Formula, System, Functional, Remark, in-plane surface stress τ in the direction of the 6.76 Å cell vector (positive in tension) [N/m], Surface stress perpendicular to the 6.76 Å cell edge (tensile positive) [N/m], Magnitude of the surface shear stress along the 6.76 Å cell edge [N/m]
"slab model of the monoclinic ZrO2 (-111) surface (P21/c, free-standing, 2 cation layers)", 4 O replaced by 2 F apiece on each surface per 44 Å² cell, r2SCAN+rVV10, not checked against measurements; it may have no barrier to the lower form; only metastable, -0.56, -3.17, 0.66